## cesium mercury gallium telluride (CsHg₂GaTe₄) (I222, orthorhombic)
r²SCAN results
density: 5.771 g/cm³
average nearest-neighbor distance: 2.812 angstrom
a: 7.215 angstrom
unit-cell parameter b: 9.110 angstrom
unit cell dimension c: 9.756 angstrom
Ga-site bond length averaged over the 4 nearest neighbours: 2.643 angstrom

## Na2Sb2SeS3 (C2/m)
HSE results
density: 4.042 g/cm³
average nearest-neighbor distance: 2.696 angstrom
a: 13.86 angstrom
unit-cell parameter b: 8.089 angstrom
unit cell dimension c: 8.228 angstrom
β (conventional cell): 124.2 °

## yttrium cobalt arsenide (YCo₂As₂) (I4/mmm, tetragonal)
GGA-PBEsol results
density: 7.737 g/cm³
average nearest-neighbor distance: 2.450 angstrom
a: 3.937 angstrom
unit cell dimension c: 9.876 angstrom
As-site bond length averaged over the 5 nearest neighbours: 2.352 angstrom

## Hf-Co-Pd compound Hf₂CoPd₉ (P4/mmm, tetragonal)
GGA-PBEsol results
density: 12.75 g/cm³
average nearest-neighbor distance: 2.739 angstrom
a: 3.911 angstrom
unit cell dimension c: 11.70 angstrom
Hf-site bond length averaged over the 12 nearest neighbours: 2.777 angstrom

## K2MoF6 (P-3m1)
r²SCAN results
density: 3.575 g/cm³
average nearest-neighbor distance: 2.139 angstrom
a: 5.821 angstrom
unit cell dimension c: 4.562 angstrom
K-site bond length averaged over the 12 nearest neighbours: 2.888 angstrom

## Ag₂HgGeSe₂Te₂ (C2, monoclinic)
r²SCAN results
density: 6.365 g/cm³
average nearest-neighbor distance: 2.566 angstrom

## Sc-Ag-In compound ScAgIn₂ (P4/mmm, tetragonal), P4/mmm-ordered, unlike-pair fraction 33%
r²SCAN results
density: 7.545 g/cm³
average nearest-neighbor distance: 3.009 angstrom

## Zr-In-Cd-Ga compound Zr₈In₄Cd₃Ga (I4/mmm, tetragonal)
r²SCAN results
density: 7.774 g/cm³
average nearest-neighbor distance: 3.071 angstrom
a: 6.282 angstrom
unit cell dimension c: 17.28 angstrom
Cd-site bond length averaged over the 12 nearest neighbours: 3.095 angstrom

## LuCuO3 (Pm-3m)
r²SCAN results
density: 9.186 g/cm³
average nearest-neighbor distance: 2.018 angstrom
a: 3.728 angstrom
Lu-site bond length averaged over the 12 nearest neighbours: 2.636 angstrom

## KMnAs (P4/nmm)
rev-vdW-DF2 results
remark: not the ground state
density: 3.590 g/cm³
average nearest-neighbor distance: 2.687 angstrom
a: 3.839 angstrom
unit cell dimension c: 10.60 angstrom
K-site bond length averaged over the 12 nearest neighbours: 3.631 angstrom
experimental value: a = 4.391, c = 7.791 Å (neutron powder diffraction)

## Co-Ag-Cu-In compound Co₂AgCu₂In (P3m1, trigonal)
GGA-PBEsol results
density: 9.714 g/cm³
average nearest-neighbor distance: 2.546 angstrom
a: 4.204 angstrom
unit cell dimension c: 5.222 angstrom
average distance from the Co site to its first coordination shell: 2.692 angstrom

## AlBNAs (P3m1)
r2SCAN+rVV10 results
density: 4.272 g/cm³
average nearest-neighbor distance: 1.883 angstrom
a: 3.012 angstrom
unit cell dimension c: 18.80 angstrom
average distance from the As site to its first coordination shell: 2.027 angstrom

## silver iron manganese selenide (AgFe₄MnSe₈) (F4̄3m, cubic)
r²SCAN results
remark: not the ground state
density: 5.753 g/cm³
average nearest-neighbor distance: 2.486 angstrom
a: 10.55 angstrom
Fe-site bond length averaged over the 6 nearest neighbours: 2.518 angstrom

## Co-Pd-Pt compound Co₄PdPt₃ (P6̄m2, hexagonal)
GGA-PBEsol results
density: 14.82 g/cm³
average nearest-neighbor distance: 2.602 angstrom
a: 5.350 angstrom
unit cell dimension c: 4.192 angstrom
Pt-site bond length averaged over the 12 nearest neighbours: 2.638 angstrom

## U-Bi compound UBi₂ (P4/nmm, tetragonal)
GGA-PBEsol results
remark: not the ground state
density: 12.74 g/cm³
average nearest-neighbor distance: 3.159 angstrom
a: 4.411 angstrom
unit cell dimension c: 8.791 angstrom
average distance from the Bi site to its first coordination shell: 3.208 angstrom
experimental value: density 12.38 g/cm³ (tetragonal), a = 4.454, c = 8.926 Å (Cu2Sb type)

## SrBaZrVO₆ (F4̄3m, cubic)
r²SCAN results
density: 5.870 g/cm³
average nearest-neighbor distance: 2.137 angstrom
a: 8.062 angstrom
Ba-site bond length averaged over the 12 nearest neighbours: 2.851 angstrom